Computed values

| compound | space group | case | method | remark | result |
|---|---|---|---|---|---|
| anti-CdI2-type dititanium monoxide | - | Au_Ti, 12.5% Au | r2SCAN+D3(BJ)-ATM | - | DOS within ~0.4 eV of EF 0.586 states/eV per atom |
| AlPd5Y | P4/mmm | Ag_Pd (12-fold site), 1 in 20 | r2SCAN+rVV10 | - | DOS within ~0.4 eV of EF 0.279 states/eV per atom |
| ZnCo2Zr3 | P4/mmm | neutral Co_Zr (next to 8 Co and 6 Zr), 24-atom cell | r2SCAN+rVV10 | doubtful: the cells may be in different spin or electronic states, so their differences needn't come from the stated change | DOS within ~0.4 eV of EF 0.618 states/eV per atom; cell spin magnetic moment 10.47 μB |
| MnAu2Al | P63/mmc | - | WC | - | DOS within ~0.4 eV of EF 0.353 states/eV per atom; electron spin polarization in an energy window around EF -22.91 %; maximum local spin moment 4.137 μB |